r2SCAN run on C (carbon) (Fd-3m, no. 227), diffusion of C-site Bi via C vacancies, path: the lowest for long-range travel, charge -1 (remark: depends on the cell's size; this method missed its lab check) finished: ΔP_min, lowest principal value of the transition-state elastic dipole tensor less the orientational average of the ground-state one (P > 0 for expansion) = -30.7 eV, middle eigenvalue of ΔP = P_saddle − ⟨P_ground state⟩, with ⟨ ⟩ the average over orientations (positive for lattice expansion) = 30.5 eV, max. principal value of the migration dipole tensor, transition state minus orientational average of the ground state (> 0 for expansion) = 52.1 eV
rev-vdW-DF2//r²SCAN+rVV10 run on NH2 adsorbed on α-cristobalite SiO2(101) with 4.9 NH2 per nm², coverage 0.61 per nm², intact (remark: not checked against measurements; the surface is metastable, as it has a lower form) finished: electronic adsorption energy ΔE_ads, exothermic negative = -0.38 eV
G0W0@ωB97X-D3(BJ)//ωB97X-D3(BJ) run on gaseous Si(NC4H8), name: (pyrrolidino)silicon (remark: not checked against measurements) finished: binding energy of occupied level 7 counted down from the HOMO, degenerate levels counted once = 13.6 eV, binding energy of occupied level 8 counted down from the HOMO, degenerate levels counted once = 13.7 eV, binding energy of occupied level 9 counted down from the HOMO, degenerate levels counted once = 14.7 eV, binding energy of occupied level 10 counted down from the HOMO, degenerate levels counted once = 15.3 eV, binding energy of occupied level 11 counted down from the HOMO, degenerate levels counted once = 16.7 eV, binding energy of occupied level 12 counted down from the HOMO, degenerate levels counted once = 17.5 eV
PBEsol on HSE06 geometries run on HfO2 (Pca21), Ti on Hf's site next to a vacancy of O, charge -2, spin 1, on the O site with 4 Hf at a mean 2.18 Å, about C1 symmetry, nucleus: Hf with 6 O at 2.06 to 2.22 Å, 3.21 Å from the atom with the most spin (remark: the electron may be partly the host's own) finished: atomic spin population (Voronoi partitioning) = 0.070 electrons
r²SCAN ΔSCF on r²SCAN+rVV10 geometries run on bare β-Si3N4(0001), O atom (bonded to C, and to Si of the surface; accepting an H bond from O) of intact adsorbed hexafluoroacetylacetone (enol), coverage 0.67 per nm² (remark: not checked against measurements; the surface is metastable, as it has a lower form; at best metastable, as a reacted form is lower) finished: O 1s binding energy shift with respect to O bonded to C in Hhfac vapor = -0.77 eV, initial-state part of the O 1s shift (relative to O bonded to C in gaseous Hhfac) = 0.43 eV, final-state (screening) contribution to the O 1s core-level binding-energy shift relative to O bonded to C in gaseous Hhfac = -1.20 eV
DD-PBE0 on HSE06 geometries run on rutile (titania), Tc-for-Ti substitution, charge -1, spin 1, about D2h symmetry, nucleus: O with 3 Ti at 1.93 to 1.99 Å, 5.39 Å from the atom with the most spin, mean of 4 alike (remark: the sign means little, as η is near 1) finished: oxygen-17 quadrupole coupling constant (QCC) = 1.41 MHz
RPBE ΔSCF on r²SCAN+rVV10 geometries run on pristine platinum (111) substrate, C atom (in CH3; bonded to 3 H, and to Pt of the surface) of the adsorbed product of the step SiMe3* → SiMe2* + Me* (earlier: SiMe3(NMe2) dissociates at its bond to NMe2), coverage 0.94 per nm² (remark: not checked against measurements; the program warned about the relaxation's electronic state; the product may have lower forms) finished: core-level C 1s binding-energy shift (relative to C bonded to 3 H and Si in gaseous SiMe3(NMe2), after adding the adsorbate-free surface's work function) = -0.92 eV
ωB97M-V/C-PCM//B3LYP-D4 run on attack of aqueous F⁻, accompanied by NH4⁺, on SiGe (modeled by the SiH(GeH3)2-GeH3 cluster) with rupture of the Si–Ge bond, 3 further explicit waters, etchant at 1 mol/L, its parts already together, associative path (remark: this method missed its lab check; no saddle was found, so a constrained structure stands in for it; in ωB97M-V/SMD it lies below a neighboring minimum, so is no barrier from that side) finished: relative Gibbs energy of TS1 (Si-F formation, 25 °C, separated reactants taken as zero) = 52.9 kJ mol⁻¹
r²SCAN molecular dynamics run on InGaZnO4 (IGZO), oxygen recoil atom, layered, Ga/Zn-ordered structure, axes b < a < c, bonded to 2 Ga and 2 Zn, 182-atom cell at 0 K, kicked along [0.73 1 0.09], 38° from pointing at a bonded neighbour, on a line that passes 0.5 Å from the O atom 3.2 Å ahead, one trajectory after a recoil of 15.7 eV (remark: may be off, as a trajectory didn't conserve energy well) finished: E_kin of the PKA at 28.78 fs = 1.17 eV, E_kin of the PKA at 42.28 fs = 0.51 eV, E_kin of the PKA at 63.67 fs = 0.66 eV, E_kin of the PKA at 95.78 fs = 0.36 eV, E_kin of the PKA at 140.77 fs = 0.05 eV, E_kin of the PKA at 208.27 fs = 0.14 eV
r²SCAN+rVV10 run on F-covered Si0.5Ge0.5(100) surface (2×1, 1 F on each dimer atom), etch step (*Si)GeF3 + HF(g) → *SiH + GeF4(g) (HF breaking the last Ge-Si back bond; once the site has reacted with 2 F2), at the Ge that starts bonded to F at 1.70, F at 1.76, F at 1.76, F at 2.27 and Si at 2.37 Å, whose 2.37 Å bond breaks, 1.22 nm² cell (remark: not checked against measurements; one random arrangement of the alloy) finished: adsorption energy E_ads before reaction (negative = exothermic) = -0.41 eV
rev-vdW-DF2 run on bare α-Al2O3(0001), ordered monolayer of the carboxylic acid C12H25NO2 (R-COOH → RCOO* + H*, R = 11-aminoundecyl, H* on a surface anion), 5.11 molecules per nm², 1 per cell (remark: this kind of calculation missed its lab check; such tilts were far too large) finished: tail-group tilt (from surface normal) = 31 degrees
HSE06-D3(BJ)//r²SCAN+rVV10 run on 4H-SiC(0001) fully terminated by H on the top-layer Si atoms, one per atom, reaction Si-H* + AlMe3 → Si-AlMe2* + CH4 (ligand exchange on a hydrogen-ended surface), 0.98 nm² cell (remark: on the hexagonally stacked one of this polytype's two terraces) finished: calculated initial band gap Eg of the thin slab with its surface states = 3.44 eV, E_HOMO (slab, vs. vacuum, before reaction) = -6.51 eV, slab ε_LUMO referenced to the vacuum level (before reaction) = -3.07 eV, calculated thin-slab Eg at the TS including surface states = 3.22 eV, calculated thin-slab Eg including surface states after reaction and desorption of any gaseous byproduct = 3.44 eV, vacuum-referenced highest occupied level of the reacted slab once any volatile product has desorbed = -6.34 eV